1. tetragonal Ir2NiSi6(100) surface [I4/mmm, tetragonal], thickness t = 5.9 Å: vdW-DF-cx near-Fermi-level density of states (DOS, window half-width ≈ 0.2 eV) 0.367 states/eV per atom
2. orthorhombic AsNbPTa(010) surface [Imm2, orthorhombic], thickness t = 6.8 Å: PBE near-Fermi-level density of states (DOS, window half-width ≈ 0.2 eV) 0.613 states/eV per atom
3. rhombohedral Ca2N(11-20) surface [R-3m, rhombohedral], thickness t = 5.4 Å: PBE near-Fermi-level density of states (DOS, window half-width ≈ 0.2 eV) 0.626 states/eV per atom
4. BaSn [Cmcm], (001) surface, 11.8 Å film: PBE near-Fermi-level density of states (DOS, window half-width ≈ 0.2 eV) 0.677 states/eV per atom